B2BaO7Sc2 in Cmcm was studied in HSE06 hybrid DFT, where its formation energy equals -3.1 eV per atom.
In4O8Si in C2/m (under an applied pressure of 12 GPa) was studied in HSE06 hybrid DFT, where its calculated E_gap equals 3.1 eV.
Al2Ba3Ge2 in Immm was studied in HSE06 hybrid DFT, where its θD from the mean sound velocity equals 238.2 K.
MnAl6Si2 in P-62m was studied in MACE-MPA-0 (machine-learned potential), where its formation energy equals -0.1 eV per atom.